Computed values

compound & space group & functional & remark & ΔH_mix relative to BaZrO₃ (Pm3̄m) and BaTaO₃ (Pm3̄m) [meV/atom] \\
\hline
Ba₂ZrTaO₆ & Fm3̄m & MACE-MPA-0 (machine-learned potential) & doubtful: the cell and its end members may not have kept one structure & -6.159 \\